formula  symmetry  case  method  remark  result
tetragonal La2RuAlO6  P4/mmm  -  RPBE  doubtful  maximum atom-resolved spin moment 0.473 μ_B
tetragonal TiVO4  I-4m2  ε_[001] = +2.4%, uniaxial  HSE06  -  maximum atom-resolved spin moment 0.901 μ_B
monoclinic Sr2MnAl3O8  P2_1  -  r2SCAN  -  maximum atom-resolved spin moment 3.600 μ_B
Sc2TiBiO6  R3  +0.8% biaxial strain in the (11-20) plane  PBEsol  -  maximum atom-resolved spin moment 0.316 μ_B; strain-induced change in total energy 0.826 meV atom⁻¹; direction-averaged in-plane stress σ_ip (positive for tension) 1.576 GPa
WTi3O8  C222  +3% biaxial strain in the (010) plane  PW91  -  maximum atom-resolved spin moment 0.284 μ_B
trigonal RuBiCl  P3m1  cell parameters taken from NbBiCl  rev-vdW-DF2  -  maximum atom-resolved spin moment 1.606 μ_B
rhombohedral Bi2FeAlO6  R3  (0001) plane strained biaxially by +3%, remaining dimensions unchanged  mBJ  not the ground state  maximum atom-resolved spin moment 4.120 μ_B
CdFe2O4  I41/amd  -  AM05  -  maximum atom-resolved spin moment 3.511 μ_B
Sr2CoZn2F10  C2/m  -  r2SCAN  -  maximum atom-resolved spin moment 2.760 μ_B
cubic Fe3Ni  Pm-3m  cell parameters taken from Fe3Pt  PBEsol  -  maximum atom-resolved spin moment 2.624 μ_B
CdMnTe2  P3m1  on the lattice of CdZnTe2  PW91  -  maximum atom-resolved spin moment 4.228 μ_B
tetragonal Gd2Zr2Co4Ge7  I4/mmm  -  PBE+U  -  maximum atom-resolved spin moment 6.920 μ_B
MoCrSb4  P2  -3% biaxial strain in the (010) plane  PBE  -  maximum atom-resolved spin moment 2.577 μ_B; direction-averaged in-plane stress σ_ip (positive for tension) -6.063 GPa
monoclinic Mn2SnMoO7  Cm  (001)-plane biaxial strain: +1%  LDA  -  maximum atom-resolved spin moment 4.204 μ_B; strain-induced change in total energy 1.077 meV atom⁻¹; direction-averaged in-plane stress σ_ip (positive for tension) 1.469 GPa
tetragonal Ba2TiRuO6  P4/mmm  -  rVV10  doubtful  maximum atom-resolved spin moment 0.433 μ_B
InFeO3  R3c  spins alternating (0001) planes  PBE+U  -  maximum atom-resolved spin moment 4.078 μ_B
hexagonal K6MnTe4  P6_3mc  AFM stacking of FM (0001) layers  PBEsol  -  maximum atom-resolved spin moment 4.143 μ_B; energy difference ΔE with respect to the ferromagnetically initialised state -3.54 meV per Mn atom
CrNbSe4  Cmmm  -  PBE  doubtful: differences from other cells or methods may come from unequal k-meshes, smearings or other settings  maximum atom-resolved spin moment 2.338 μ_B
monoclinic Cs3Rb5MnO6  Cc  -  r2SCAN  -  maximum atom-resolved spin moment 2.720 μ_B
rhombohedral ScBiFe2O6  R3  -  r2SCAN+rVV10  not the ground state  maximum atom-resolved spin moment 3.881 μ_B
FeCl2  -  sheet  HSEsol  -  maximum atom-resolved spin moment 3.627 μ_B
monoclinic LiFeTiO4  C2  -  PBE0  -  maximum atom-resolved spin moment 4.133 μ_B
orthorhombic VO2  Pnma  [100]–[001] shear strain: +3.6%  PBEsol  -  maximum atom-resolved spin moment 1.029 μ_B; strain-induced change in total energy 1.771 meV atom⁻¹; shearing stress 1.027 GPa
MgFe6P4  P-6m2  -  PBE  -  maximum atom-resolved spin moment 0.000 μ_B